crystal, case, method, remark, result
"Si(100)-(2×1), with one OH and one H on each dimer, and every OH on the same side of the row", "band of the symmetric Mo-O stretch of O bonded to Mo and Si (mixed with the Si-O stretch of O bonded to Mo and Si; one mode per cell) at the reacting site after the step O-H* + O-MoO2Cl* → (O)2MoO2* + HCl (earlier: MoO2Cl2 binds at O-H and loses Cl as HCl), 1.2 nm² cell", rev-vdW-DF2, the product may have lower forms, wave number (harmonic) 580 cm⁻¹
α-cristobalite SiO2(101) with 4.9 single silanols per nm², "Fe atom (in C4FeO4; bonded to 4 C, and to O of the surface) of the adsorbed product of the step Fe(CO)5 → Fe(CO)4* + CO, coverage 0.61 per nm²", HSE06 ΔSCF on r2SCAN+rVV10 geometries, "its lab check passed, but had no case like this; its calibration, in a metal, may not carry over; the product may have lower forms; less sure, as electrons probably drifted into a level that the hole pulls down; less sure for a transition metal in a compound", binding energy Eb of the iron 2p3/2 level with respect to the vacuum level of the surface without adsorbates (calibrated to one measured line) 714.70 eV